Relaxed structures from a DFT study of interstitial Na near the interface of SiO2 on Si3N4

They can include metastable forms and reference structures, such as a clean host or a free molecule. Learned potentials proposed many of the starting structures, and made any amorphous part.

A periodic cell (H11N81NaO75Si97, net moment 1 μB), relaxed in HSE06:
265
Lattice="11.3 0 0 0 11.3 0 0.0291 0.0511 25.4063" pbc="T T T"
O 6.309 10.119 0.125
Si 6.878 8.601 0.241
Si 3.221 9.696 0.314
O 10.507 10.561 0.322
O 8.985 5.883 0.364
N 1.795 6.457 0.362
N 10.716 7.835 0.42
Si 9.641 2.229 0.691
O 5.03 5.892 0.763
N 4.202 8.337 0.805
O 11.097 2.925 0.898
N 1.685 9.235 0.89
Si 1.162 2.002 1.051
Si 6.156 4.786 1.115
N 3.793 11.114 1.076
N 8.314 3.085 1.29
Si 5.523 10.879 1.283
Si 3.482 3.839 1.362
Si 10.008 6.596 1.419
N 6.28 1.023 1.575
O 2.568 2.535 1.64
N 5.106 3.481 1.677
N 9.274 0.852 1.809
N 6.64 7.928 1.811
Si 10.637 11.107 1.886
N 11.201 5.486 2.001
Si 1.517 6.124 1.992
Si 7.786 1.577 2.069
N 0.691 0.865 2.195
N 2.72 4.971 2.345
N 7.134 5.265 2.435
Si 5.048 8.379 2.375
Si 1.32 9.153 2.6
Si 5.524 2.12 2.713
Si 8.053 3.869 2.821
N 10.998 9.745 2.845
N 5.224 10.02 2.783
N 9.163 7.106 2.891
Si 3.769 10.978 2.881
Si 7.411 6.918 2.974
H 10.278 9.045 2.978
N 1.498 7.504 3.104
N 7.079 2.518 3.394
Si 10.992 4.604 3.477
H 3.641 6.841 3.462
N 2.398 10.153 3.512
N 4.333 1.204 3.593
N 0.894 3.412 3.72
N 4.415 7.452 3.67
Si 0.722 1.683 3.821
N 9.498 3.834 3.752
Si 2.408 4.233 3.872
H 9.764 1.926 4.131
N 10.47 1.264 4.414
Si 9.676 6.719 4.54
N 11.176 5.978 4.638
N 6.827 7.401 4.565
N 3.542 3.473 4.842
N 2.453 5.588 4.831
Si 1.396 6.851 4.772
N 1.977 1.122 4.861
Si 3.548 1.83 5.056
N 8.432 5.571 5.079
Si 1.897 10.705 5.104
H 7.434 2.438 5.218
Si 5.241 7.183 5.16
Si 9.017 4.04 5.476
N 0.324 10.423 5.665
Si 10.28 0.317 5.772
N 9.277 7.787 5.834
Si 7.788 6.865 5.911
N 8.084 2.705 5.96
N 4.911 5.657 5.98
Si 3.408 4.805 6.073
N 1.85 7.708 6.213
N 3.068 10.143 6.243
N 8.92 10.689 6.262
H 10.807 5.059 6.417
H 5.539 10.659 6.432
N 5.056 8.268 6.539
N 4.168 1.535 6.636
N 10.125 4.364 6.688
Si 3.351 8.52 6.797
Si 9.294 9.097 6.888
Si 4.273 11.149 6.972
N 10.728 0.869 7.301
N 2.224 5.191 7.401
Si 5.802 5.271 7.407
N 7.013 6.575 7.384
Si 0.353 10.659 7.374
Si 7.464 2.496 7.558
N 6.117 3.574 7.65
Si 1.817 6.801 7.748
N 7.692 9.172 7.722
Si 7.972 10.908 7.739
Si 6.324 8.145 7.835
N 6.8 0.878 7.888
Si 4.562 2.735 7.947
N 10.754 9.306 7.944
N 1.622 0.234 8.137
N 0.532 3.184 8.288
Si 10.217 3.824 8.272
N 3.157 7.706 8.328
Si 0.519 1.52 8.405
N 8.924 2.719 8.512
Si 1.9 4.097 8.651
N 4.203 10.882 8.695
N 4.923 5.562 8.836
N 3.167 3.08 8.899
N 0.571 6.983 8.954
Si 5.64 0.461 9.201
N 8.866 11.172 9.184
Si 0.233 8.632 9.299
Si 4.299 7.026 9.426
N 5.61 8.174 9.446
Si 2.591 10.998 9.427
Si 9.407 1.465 9.578
N 5.075 1.951 9.636
N 10.184 4.902 9.605
H 5.302 5.003 9.591
N 1.684 9.576 9.862
N 11.085 1.266 9.966
N 1.664 4.852 10.194
H 9.34 4.875 10.156
Si 0.22 5.776 10.21
N 6.427 10.715 10.284
Si 3.562 2.313 10.389
N 2.412 0.995 10.68
Si 8.022 11.21 10.661
Si 5.848 9.189 10.808
N 10.898 8.715 10.891
N 8.435 1.599 10.972
N 3.853 6.506 11.021
H 8.788 7.08 11.039
Si 2.907 5.036 11.346
Si 0.662 0.867 11.357
Si 1.171 9.233 11.457
N 3.652 3.492 11.707
Si 9.966 7.575 11.763
N 11.151 6.286 11.85
O 7.031 8.781 11.89
N 4.462 9.193 11.902
N 8.691 10.778 12.216
Si 3.759 7.654 12.296
N 0.941 10.69 12.28
N 2.035 8.039 12.403
Si 9.078 1.184 12.475
N 10.783 1.6 12.587
O 2.231 5.446 12.784
O 5.604 4.754 12.924
Si 1.146 6.64 12.927
Si 7.428 9.958 12.976
N 6.079 11.08 13.035
Si 4.52 3.551 13.231
N 9.607 8.204 13.316
Si 4.604 10.257 13.3
H 10.149 9.042 13.495
O 3.26 11.136 13.528
O 5.407 2.265 13.593
O 8.039 1.653 13.664
N 4.66 7.072 13.739
Si 1.699 10.76 13.792
Si 6.507 1.166 13.944
Si 6.01 5.982 13.889
O 7.457 6.774 13.878
Si 0.111 1.89 14.119
O 1.174 3.096 14.196
O 0.831 6.902 14.512
Si 8.408 7.967 14.502
O 0.929 0.586 14.626
O 3.596 3.75 14.606
N 7.566 9.462 14.631
O 1.508 9.451 14.692
N 4.846 9.562 14.891
O 10.251 2.164 15.194
Si 4.519 7.933 15.226
O 6.207 5.184 15.303
Si 2.244 3.302 15.401
Si 1.534 8.036 15.444
O 6.393 0.553 15.464
Si 6.287 10.213 15.601
O 3.053 7.643 15.819
O 9.1 7.772 15.952
O 2.431 1.892 16.245
O 5.622 7.411 16.33
O 1.524 4.368 16.453
Si 6.331 5.987 16.69
Si 10.248 1.986 16.785
O 10.496 5.802 16.835
O 0.836 8.241 16.884
O 8.769 1.518 17.171
Si 9.29 6.802 17.22
O 6.18 9.977 17.222
O 0.097 0.974 17.274
O 7.815 6.113 17.337
Si 1.702 0.903 17.353
Si 0.202 4.664 17.379
O 10.565 3.369 17.521
O 1.98 10.582 17.487
O 5.482 5.121 17.724
Si 1.235 9.255 18.089
O 4.705 2.786 18.39
Si 7.992 1.775 18.545
O 7.3 3.241 18.579
O 9.658 7.519 18.647
Si 5.858 10.762 18.599
O 6.849 0.699 18.735
O 2.281 1.568 18.723
Si 5.83 3.906 18.703
O 11.115 9.697 18.741
O 4.4 0.149 18.755
O 0.593 5.07 18.887
Si 3.843 1.624 19.111
O 2.113 8.399 19.192
Si 9.992 8.842 19.533
O 9.059 1.497 19.722
O 8.582 9.588 19.775
O 6.051 9.825 19.919
O 5.768 4.62 20.153
O 3.812 6.516 20.23
Si 0.723 4.976 20.481
Si 2.496 7.464 20.472
O 3.914 2.079 20.67
O 1.853 3.838 20.744
Si 7.382 9.828 20.845
O 1.294 6.442 20.91
O 10.608 8.728 21.044
Si 4.864 5.599 21.056
Si 8.982 0.964 21.242
O 10.652 4.527 21.277
Si 3.133 3.229 21.479
O 7.671 11.308 21.505
O 10.249 11.341 21.612
O 2.882 8.428 21.725
O 4.094 4.462 21.973
O 5.803 6.501 21.98
O 7.277 8.683 21.99
O 8.97 2.378 22.051
Si 10.845 9.93 22.134
Si 10.057 3.527 22.448
O 1.124 10.233 22.365
O 2.734 2.495 22.848
Si 6.822 7.387 22.869
O 11.325 2.669 22.952
Si 2.188 9.178 22.97
O 8.082 6.439 23.267
O 10.141 9.436 23.494
Si 1.419 2.927 23.684
O 9.34 4.302 23.682
O 1.466 4.599 23.766
O 1.284 8.116 23.8
Na 5.158 3.327 23.911
O 3.686 6.506 24.01
O 3.22 9.804 24.063
Si 8.345 5.336 24.435
N 6.12 7.763 24.379
Si 2.53 5.503 24.609
H 9.525 1.813 24.719
O 1.524 1.861 24.889
O 6.908 4.689 24.985
Si 4.717 7.151 25.132
Si 9.965 9.245 25.087
O 3.388 4.229 25.187
O 8.443 8.862 25.323
Si 1.073 7.973 25.395

A periodic cell (H22N162NaO150Si194, charge +1), relaxed in HSE06:
529
Lattice="11.3 11.3 0 -11.3 11.3 0 0.0291 0.0511 25.4063" pbc="T T T"
O -4.992 10.149 0.139
O 6.298 10.152 0.142
Si -4.434 8.623 0.242
Si 6.868 8.638 0.251
Si -8.088 9.723 0.307
Si 3.214 9.743 0.315
O -0.815 10.591 0.334
O 10.5 10.587 0.321
O -2.281 5.899 0.356
N 1.802 6.487 0.368
N -0.579 7.872 0.44
O -2.328 17.197 0.376
N 1.788 17.772 0.351
N -0.591 19.161 0.425
Si -1.673 2.256 0.687
Si -1.667 13.56 0.704
O 5.01 5.931 0.787
N -7.105 8.37 0.812
N 4.189 8.378 0.822
O 5.002 17.221 0.787
O -0.217 2.951 0.921
N 1.676 9.278 0.884
O -0.22 14.256 0.949
N 1.673 20.565 0.877
Si 1.146 2.029 1.056
N -7.52 11.146 1.08
N 3.778 11.155 1.093
Si 1.153 13.331 1.066
Si -5.164 16.12 1.117
Si 6.134 16.098 1.08
N -2.996 3.104 1.297
Si 3.474 3.853 1.346
Si -5.79 10.903 1.289
Si 5.509 10.923 1.288
N -3.009 14.408 1.292
Si 3.481 15.138 1.33
Si -1.292 6.618 1.413
Si -1.298 17.919 1.413
N -5.039 12.348 1.596
N 6.271 12.347 1.623
O 2.557 2.558 1.651
O 2.556 13.848 1.679
N -6.206 14.811 1.692
N 5.091 14.82 1.726
N -4.674 7.969 1.829
N 6.625 7.969 1.831
N -2.04 12.184 1.833
N 9.265 12.177 1.818
Si -0.682 11.136 1.891
Si 10.62 11.133 1.879
N -0.093 5.513 2.008
Si 1.518 6.151 1.99
N -0.105 16.811 2.003
Si 1.519 17.436 1.972
Si -3.53 12.903 2.075
Si 7.778 12.906 2.08
N 0.68 0.889 2.208
N 0.675 12.188 2.216
N 2.715 4.977 2.344
N 2.711 16.268 2.339
N -4.184 5.288 2.425
Si -6.268 8.417 2.377
Si 5.034 8.431 2.386
N -4.185 16.591 2.442
Si 1.304 9.207 2.583
Si 1.302 20.494 2.575
Si -5.785 13.454 2.719
Si 5.521 13.465 2.727
Si -3.262 3.901 2.808
N -6.098 10.061 2.801
N 5.207 10.069 2.802
Si -3.262 15.195 2.815
N -0.318 21.078 2.848
N -2.15 7.112 2.895
N -0.319 9.779 2.857
Si -7.55 11.023 2.88
Si 3.757 11.032 2.89
N -2.152 18.417 2.897
Si -3.906 6.927 2.954
H -1.028 9.061 2.953
Si -3.903 18.242 2.966
H -1.032 20.366 2.95
N 1.475 7.555 3.089
N 1.468 18.846 3.079
N -4.235 13.849 3.406
N 7.079 13.854 3.414
Si -0.322 4.622 3.464
H 3.595 6.936 3.486
N -8.919 10.188 3.506
N 2.386 10.191 3.514
Si -0.322 15.92 3.461
H 3.621 18.189 3.469
N -6.999 12.574 3.62
N 4.308 12.574 3.634
N 0.876 3.424 3.73
N -1.808 3.85 3.743
N -6.9 7.49 3.687
N 4.408 7.494 3.691
N 0.873 14.725 3.739
N -1.811 15.146 3.744
Si 0.707 1.692 3.827
Si 0.707 12.994 3.833
Si 2.377 15.54 3.85
Si 2.374 4.242 3.858
H -1.566 1.889 4.11
H -1.568 13.187 4.114
N -0.837 1.277 4.439
N -0.837 12.577 4.445
Si -1.65 6.72 4.533
Si -1.646 18.02 4.535
N -0.142 6 4.644
N -4.48 7.383 4.575
N 6.821 7.388 4.581
N -0.142 17.296 4.641
N 2.411 5.669 4.732
Si 1.338 6.922 4.737
N 2.412 16.967 4.73
Si 1.342 18.218 4.727
N -9.339 12.44 4.893
N 1.96 12.442 4.901
N 3.431 3.526 4.99
N 3.427 14.825 4.994
N -2.87 5.558 5.103
Si -9.409 10.715 5.098
Si 1.893 10.718 5.105
Si -7.778 13.162 5.105
Si 3.524 13.163 5.109
N -2.871 16.858 5.101
Si -6.061 7.205 5.159
Si 5.24 7.209 5.165
H -3.889 13.762 5.21
H 7.417 13.762 5.204
Si -2.276 4.027 5.463
Si -2.276 15.328 5.465
N 0.325 10.409 5.671
N 0.324 21.711 5.667
N -2.04 7.779 5.842
Si -1.019 11.604 5.779
Si 10.28 11.606 5.776
N -2.037 19.077 5.844
Si -3.52 6.851 5.917
Si -3.516 18.151 5.922
Si 3.308 4.991 5.962
N 4.869 5.663 6.015
N -3.24 14.014 5.961
N 8.063 14.012 5.961
Si 3.306 16.289 5.96
N 4.866 16.963 6.014
N 1.857 7.695 6.218
N -8.23 10.139 6.233
N 3.071 10.139 6.239
N 1.855 18.995 6.212
N -2.383 10.678 6.27
N 8.918 10.678 6.269
H -0.473 5.026 6.383
H -5.75 10.667 6.417
H 5.551 10.666 6.42
H -0.468 16.321 6.38
N -6.24 8.273 6.55
N 5.061 8.272 6.556
N -1.14 4.319 6.663
N -7.123 12.83 6.676
N 4.177 12.831 6.682
N -1.141 15.619 6.664
Si -7.948 8.52 6.796
Si 3.354 8.523 6.803
Si -2.01 9.082 6.892
Si -2.007 20.384 6.893
Si -7.021 11.127 6.967
Si 4.28 11.129 6.97
N -0.57 0.849 7.311
N -0.572 12.147 7.314
N 2.284 5.166 7.37
N -4.302 6.553 7.39
Si 0.35 10.635 7.38
N 2.281 16.467 7.37
Si -5.508 16.568 7.43
Si 5.79 16.569 7.428
N -4.3 17.852 7.392
Si 0.351 21.937 7.376
Si -3.832 13.786 7.553
Si 7.467 13.787 7.551
N -5.238 14.841 7.646
N 6.062 14.841 7.647
Si 1.833 6.788 7.747
N -3.611 9.159 7.73
N 7.692 9.158 7.731
Si -3.324 10.893 7.743
Si 7.977 10.894 7.744
Si 1.83 18.089 7.742
Si -4.977 8.133 7.847
Si 6.326 8.133 7.851
N -0.546 9.279 7.946
N -4.508 12.168 7.911
N 6.793 12.168 7.912
N -0.543 20.581 7.945
N -9.671 11.506 8.134
N 1.629 11.505 8.136
Si -6.623 13.843 8.084
Si 4.676 13.845 8.086
Si -1.049 3.794 8.249
Si -1.048 15.094 8.25
N 0.585 3.156 8.264
N 3.168 7.687 8.328
N 0.584 14.456 8.265
N 3.166 18.988 8.323
Si 0.53 1.492 8.406
Si 0.531 12.792 8.407
N -2.372 2.711 8.503
N -2.372 14.011 8.503
Si 1.957 4.06 8.628
Si 1.957 15.361 8.628
N -7.089 10.842 8.692
N 4.212 10.841 8.695
N 4.906 5.539 8.847
N 4.903 16.841 8.845
N 0.584 6.946 8.939
N -8.035 14.382 8.874
N 3.265 14.384 8.877
N 0.583 18.248 8.937
N -2.426 11.159 9.18
N 8.876 11.159 9.181
Si -5.64 11.667 9.23
Si 5.66 11.668 9.232
Si 0.238 8.6 9.296
Si 0.239 19.902 9.296
Si 4.303 7.012 9.44
Si -8.71 10.968 9.426
Si 2.59 10.967 9.428
Si 4.299 18.314 9.437
N -5.682 8.145 9.458
N 5.622 8.143 9.461
N -1.078 4.855 9.593
Si -1.891 12.753 9.577
Si 9.408 12.754 9.578
N -1.078 16.157 9.593
H -6.024 16.279 9.604
H 5.275 16.282 9.603
N -6.207 13.155 9.701
N 5.092 13.155 9.703
N 1.689 9.545 9.858
N 1.69 20.847 9.858
N -0.212 1.263 9.964
N -0.212 12.562 9.964
H -1.921 4.822 10.146
H -1.921 16.123 10.147
N 1.712 4.829 10.159
Si 0.249 5.737 10.203
N 1.711 16.131 10.159
Si 0.249 17.039 10.202
N -4.834 10.646 10.29
N 6.467 10.646 10.29
Si -7.737 13.593 10.41
Si 3.562 13.594 10.412
Si -3.25 11.177 10.671
Si 8.052 11.177 10.671
N -8.894 12.292 10.659
N 2.406 12.291 10.661
Si -5.428 9.136 10.838
Si 5.873 9.136 10.839
N -0.394 8.677 10.887
N -0.394 19.979 10.887
N 3.867 6.489 11.03
H -2.498 7.033 11.038
N -2.859 12.873 10.971
N 8.441 12.873 10.973
N 3.866 17.791 11.028
H -2.498 18.337 11.037
Si 2.93 5.019 11.346
Si 2.929 16.32 11.345
Si 0.651 0.855 11.364
Si 0.651 12.154 11.365
Si 1.175 9.207 11.458
Si 1.176 20.509 11.458
N -7.631 14.773 11.704
N 3.668 14.774 11.706
N -0.127 6.25 11.838
Si -1.325 7.534 11.766
N -0.128 17.552 11.837
Si -1.324 18.836 11.765
O -4.245 8.742 11.913
O 7.056 8.743 11.915
N -6.822 9.167 11.908
N 4.478 9.166 11.907
N -2.59 10.755 12.223
N 8.71 10.756 12.225
Si -7.532 7.634 12.312
Si 3.768 7.634 12.312
N -10.348 10.674 12.267
N 0.952 10.672 12.267
N 2.042 8.013 12.394
N 2.042 19.315 12.394
Si -2.215 12.467 12.482
Si 9.084 12.468 12.483
N -0.511 1.589 12.588
N -0.51 12.888 12.587
O 2.238 5.416 12.774
O 2.237 16.718 12.773
Si 1.158 6.615 12.93
O -5.696 16.036 12.931
O 5.602 16.037 12.936
Si 1.158 17.916 12.929
Si -3.855 9.935 12.992
Si 7.445 9.936 12.994
N -5.205 11.058 13.025
N 6.095 11.059 13.025
Si -6.771 14.831 13.247
N -1.686 8.162 13.316
Si -6.68 10.238 13.307
Si 4.621 10.237 13.306
Si 4.526 14.832 13.251
N -1.686 19.463 13.316
H -1.12 8.979 13.514
O -8.028 11.116 13.508
O 3.272 11.114 13.507
H -1.118 20.279 13.517
O -5.889 13.538 13.584
O 5.409 13.538 13.585
N -6.64 7.054 13.749
N 4.66 7.051 13.748
O -3.257 12.939 13.659
O 8.043 12.939 13.661
Si -9.589 10.745 13.787
Si 1.711 10.742 13.786
Si -5.289 5.961 13.912
O -3.842 6.751 13.891
Si -4.786 12.443 13.944
Si 6.513 12.444 13.945
Si -5.288 17.261 13.906
O -3.843 18.052 13.887
Si 0.118 1.88 14.127
Si 0.118 13.177 14.126
O 1.177 3.088 14.199
O 1.172 14.388 14.204
O 0.845 6.884 14.51
Si -2.885 7.94 14.514
O 0.844 18.185 14.508
Si -2.886 19.24 14.513
O 3.598 3.728 14.606
N -3.723 9.442 14.641
N 7.576 9.442 14.642
O -10.358 11.873 14.613
O 0.942 11.87 14.61
O 3.593 15.028 14.608
O 1.519 9.428 14.674
O 1.518 20.729 14.672
N -6.442 9.548 14.892
N 4.857 9.545 14.89
O -1.046 2.146 15.193
Si -6.776 7.921 15.238
Si 4.525 7.919 15.236
O -1.052 13.431 15.19
O -5.102 5.165 15.322
O -5.098 16.462 15.316
Si 2.244 3.293 15.412
Si 2.241 14.59 15.418
Si 1.538 19.324 15.45
Si 1.54 8.023 15.451
O -4.899 11.832 15.459
O 6.4 11.831 15.459
Si -5.004 10.194 15.617
Si 6.293 10.194 15.619
O 3.058 7.632 15.824
O 3.056 18.936 15.825
O -2.184 7.762 15.958
O -2.191 19.057 15.958
O 2.424 13.177 16.247
O -5.663 7.403 16.327
O 5.635 7.399 16.327
O -8.879 13.184 16.251
O 1.538 4.374 16.45
O 1.53 15.663 16.459
Si -4.966 5.973 16.71
Si -4.963 17.272 16.702
Si -1.056 1.987 16.791
O -0.792 5.803 16.841
Si -1.053 13.273 16.788
O -0.797 17.095 16.832
O 0.836 8.24 16.881
O 0.828 19.543 16.876
Si -2.001 6.796 17.234
O -5.125 9.97 17.232
O 6.161 9.969 17.233
O -2.537 12.821 17.169
O 8.758 12.852 17.169
Si -2 18.089 17.232
O 0.089 0.966 17.274
O -3.475 6.104 17.334
O 0.096 12.26 17.272
O -3.477 17.398 17.337
Si 0.217 4.668 17.385
Si -9.608 12.197 17.367
Si 1.701 12.197 17.372
Si 0.206 15.958 17.392
O -0.711 3.368 17.516
O -9.328 10.579 17.488
O 1.979 10.575 17.489
O -0.73 14.661 17.507
O -5.822 16.422 17.737
O 5.479 16.432 17.749
Si 1.231 9.253 18.095
Si 1.222 20.552 18.094
O -6.604 14.093 18.408
O 4.692 14.096 18.387
Si -3.312 13.077 18.547
Si -5.448 10.764 18.609
Si 5.843 10.772 18.608
Si 7.979 13.09 18.552
O -4.005 14.543 18.585
O 7.283 14.551 18.599
O -1.642 7.517 18.657
O -0.19 9.691 18.742
O -4.458 12.003 18.724
O 6.851 11.995 18.715
O -9.026 12.869 18.731
O 2.273 12.87 18.733
Si -5.473 15.209 18.721
Si 5.809 15.214 18.739
O -1.641 18.81 18.654
O -0.202 20.995 18.732
O -6.906 11.454 18.757
O 4.392 11.466 18.761
O 0.61 5.079 18.888
O 0.576 16.369 18.896
Si -7.464 12.926 19.123
Si 3.836 12.944 19.135
O 2.112 8.398 19.193
O 2.097 19.701 19.191
Si -1.315 8.846 19.544
Si -1.317 20.141 19.539
O -2.243 12.796 19.719
O 9.053 12.804 19.717
O -2.726 9.59 19.782
O 8.567 9.573 19.777
O -5.254 9.834 19.928
O 6.04 9.833 19.924
O 3.818 6.53 20.239
O -5.528 15.931 20.166
O 5.744 15.926 20.181
O 3.833 17.863 20.213
Si 0.723 4.987 20.486
Si 2.498 7.475 20.48
Si 0.732 16.262 20.493
Si 2.5 18.766 20.471
O -7.395 13.38 20.683
O 3.92 13.405 20.679
O 1.831 15.103 20.733
O 1.851 3.845 20.75
Si 7.372 9.842 20.847
O 1.298 6.451 20.918
Si -3.924 9.836 20.856
O 1.306 17.734 20.909
O -0.694 20.041 21.049
Si 4.864 5.611 21.067
O -0.696 8.742 21.055
Si 4.836 16.911 21.081
Si -2.328 12.279 21.245
Si 8.972 12.283 21.243
O -0.649 4.545 21.273
O -0.655 15.839 21.29
Si 3.128 3.237 21.485
O -3.639 11.323 21.503
O 7.671 11.317 21.497
Si 3.13 14.539 21.511
O -1.063 11.356 21.624
O 10.242 11.357 21.609
O 2.881 8.445 21.729
O 2.865 19.748 21.72
O -2.323 2.395 22.044
O 4.091 4.472 21.978
O -5.513 6.534 21.981
O 5.796 6.507 22.005
O -4.029 8.705 22.01
O 7.257 8.703 22
O -2.353 13.697 22.044
O 3.988 15.84 21.96
Si -0.462 9.948 22.141
Si -0.464 21.25 22.133
Si -1.255 3.55 22.447
O -10.188 10.259 22.372
O 1.117 10.251 22.37
Si -1.262 14.844 22.454
O 2.653 13.759 22.819
Si -4.491 7.396 22.874
Si 6.808 7.414 22.881
O -8.57 13.815 22.862
O 0.02 2.696 22.954
Si -9.121 9.197 22.964
Si 2.189 9.203 22.97
O -0.026 13.984 23.008
O -3.213 6.477 23.275
O -3.225 17.78 23.288
O -1.161 9.454 23.506
O -1.176 20.756 23.494
Si 1.41 2.952 23.685
O -1.954 4.33 23.684
Si 1.401 14.241 23.684
O -2.004 15.616 23.683
O 1.462 4.626 23.776
O 1.288 8.136 23.803
O 1.444 15.918 23.756
O 1.266 19.444 23.796
Na -6.129 14.667 23.865
O 3.686 6.537 24.018
O 3.668 17.847 24.014
O -8.089 9.827 24.061
O 3.219 9.825 24.068
Si -2.962 5.358 24.433
N -5.19 7.786 24.391
N 6.11 7.794 24.398
Si -2.971 16.662 24.439
Si 2.529 5.532 24.605
Si 2.534 16.804 24.587
H -1.77 13.133 24.736
H 9.532 13.132 24.718
O 1.512 1.893 24.9
O 1.49 13.189 24.913
O -4.37 4.76 25.019
O -4.415 16.025 24.995
Si -6.595 7.164 25.134
Si 4.705 7.189 25.147
Si -1.345 9.269 25.095
Si -1.343 20.57 25.084
O 3.394 4.254 25.18
O 3.349 15.539 25.188
Si 1.073 8.005 25.395
O -2.862 8.88 25.352
O 8.438 8.889 25.352
Si 1.068 19.287 25.387
